Within r2SCAN with HSE06 band edges, N_O in ordered Sr₀.₂₅Ca₀.₇₅O (space group Pm-3m) (1b site (0.5, 0.5, 0.5)) is found to have a number of unpaired electrons in the +1 charge state of 2, a number of unpaired electrons in the 0 charge state of 1 and a number of unpaired electrons in the -1 charge state of 0.00.